DFT results

formula  case  functional  remark  result
H-covered Si(110) surface, apart from the reacting sites  reaction SiH3Cl(g) → SiH2Cl* + H* (dissociative adsorption) at two top atoms that surface each other across a trough (bare Si and bare Si), 1.25 nm² slab cell  r2SCAN+rVV10  -  transition-state interatomic distance of the Si–Si bond made in the reaction 3.00 angstrom; TS distance between the H and Si atoms that become bonded 2.19 angstrom; TS bond length of the Si–H bond that is cleaved 1.56 angstrom; lower bound on ν‡ (imaginary mode, absolute value) 412 cm^-1
H-covered 4H-SiC(000-1) with bilayer steps  reaction SiH2Cl2(g) + H* → SiH2Cl* + HCl(g) (exchange with a surface group; the two bonds swap partners) at a surface Si atom at a step's edge, 2.62 nm² cell  r2SCAN+rVV10  -  transition-state interatomic distance of the Si–Si bond made in the reaction 2.66 angstrom; TS distance between the Cl and H atoms that become bonded 1.65 angstrom; TS bond length of the Si–Cl bond that is cleaved 2.70 angstrom; TS bond length of the Si–H bond that is cleaved 2.16 angstrom; lower bound on ν‡ (imaginary mode, absolute value) 837 cm^-1
clean, fully strained Si0.5Ge0.5(001)-2×1, lattice-matched in plane to Si (strain −2.0%)  reaction SiH3CH3(g) → SiH2CH3* + H* (dissociative adsorption; SiH2CH3 goes to the Si atom and H to the Ge atom) at the two atoms of one dimer (bare Si and bare Ge), 2.36 nm² slab cell  r2SCAN+rVV10  one random arrangement of the alloy  transition-state interatomic distance of the Si–Si bond made in the reaction 2.75 angstrom; TS distance between the H and Ge atoms that become bonded 1.66 angstrom; TS bond length of the Si–H bond that is cleaved 1.76 angstrom; lower bound on ν‡ (imaginary mode, absolute value) 222 cm^-1
Si(001)-2×1 with H background coverage around the reaction site and one Sn surface atom at the nearest like site not bonded to that site  reaction Si2H6(g) → SiH3* + SiH3* (dissociative adsorption) at the two atoms of one dimer (bare Si and bare Si), 2.36 nm² slab cell  r2SCAN+rVV10  -  Si-Si distance at the transition state (a bond that the reaction forms, shorter of two) 2.56 Å; Si-Si distance at the transition state (a bond that the reaction forms, longer of two) 2.91 Å; TS bond length of the Si–Si bond that is cleaved 2.43 angstrom; lower bound on ν‡ (imaginary mode, absolute value) 214 cm^-1